First-principles data

S3Se3TiZr2, freestanding sheet / HSE06 / electron affinity χ 5.2 eV
Fe2HfSe4Ti5Zr6 (space group No. 8) / r²SCAN / Hf–neighbour distance averaged over the 2 closest atoms 2.453 angstrom / Ti–neighbour distance averaged over the 2 closest atoms 2.586 angstrom